{"formula": "CsBSe₃", "sg": "P2₁/c", "case": "-3% strain along the [010] axis, no transverse cell relaxation", "xc": "PBEsol", "strain energy [meV atom⁻¹]": 2.296, "uniaxial stress σ (positive in tension) [GPa]": -0.867}
{"formula": "willemite-II silicon nitride", "case": "-3% isotropic strain within the (110) plane", "xc": "GFN1-xTB (tight binding)", "strain energy [meV atom⁻¹]": 24.81, "average of the two in-plane principal stresses (tension taken as positive) [GPa]": -13.08}
{"formula": "GeSiN₂O", "sg": "Cc", "case": "+1.5% isotropic strain within the (001) plane", "xc": "MACE-MPA-0 (machine-learned potential)", "strain energy [meV atom⁻¹]": 4.392, "average of the two in-plane principal stresses (tension taken as positive) [GPa]": 3.533}
{"formula": "copper indium diselenide", "sg": "R3m", "case": "-0.75% isotropic strain within the (101̄0) plane", "xc": "MACE-MPA-0 (machine-learned potential)", "strain energy [meV atom⁻¹]": 0.680, "average of the two in-plane principal stresses (tension taken as positive) [GPa]": -0.580}
{"formula": "tetragonal CuMnAs", "case": "-1.5% isotropic strain within the (001) plane", "xc": "MACE-MPA-0 (machine-learned potential)", "strain energy [meV atom⁻¹]": 1.464, "average of the two in-plane principal stresses (tension taken as positive) [GPa]": -1.123}
{"formula": "ordered Cd₀.₅Zn₀.₅S", "sg": "P3m1", "case": "-3% isotropic strain within the (112̄0) plane", "xc": "Stillinger-Weber (force field)", "strain energy [meV atom⁻¹]": 20.01, "average of the two in-plane principal stresses (tension taken as positive) [GPa]": -4.987}
{"formula": "LaPt₅", "sg": "P6/mmm", "case": "+3% isotropic strain within the (0001) plane", "xc": "SevenNet-l3i5 (machine-learned potential)", "strain energy [meV atom⁻¹]": 25.69, "average of the two in-plane principal stresses (tension taken as positive) [GPa]": 6.715}
{"formula": "HfSeTe", "sg": "P2/m", "case": "-2.4% uniaxial deformation along [100]", "xc": "vdW-DF-cx", "strain energy [meV atom⁻¹]": 1.819, "uniaxial stress σ (positive in tension) [GPa]": -0.968}
{"formula": "rock-salt lanthanum phosphide", "case": "-3% isotropic strain within the (001) plane", "xc": "PBE+D3(BJ)", "strain energy [meV atom⁻¹]": 34.31, "average of the two in-plane principal stresses (tension taken as positive) [GPa]": -7.282}
{"formula": "Ga8P3As2Sb3", "sg": "Pm", "case": "+1.2% biaxial strain in the (100) plane", "xc": "PBE", "strain energy [meV atom⁻¹]": 2.643, "average of the two in-plane principal stresses (tension taken as positive) [GPa]": 1.511}
{"formula": "ordered W₀.₅Mo₀.₅Si₂", "sg": "P2", "case": "+1.5% isotropic strain within the (001) plane", "xc": "r2SCAN", "remark": "doubtful: it includes the strain energy of another functional's geometry", "strain energy [meV atom⁻¹]": 3.979}
{"formula": "NaLaTi2O6", "sg": "P4/mmm", "case": "+1% biaxial strain in the (110) plane", "xc": "r2SCAN", "strain energy [meV atom⁻¹]": 2.471, "average of the two in-plane principal stresses (tension taken as positive) [GPa]": 3.616}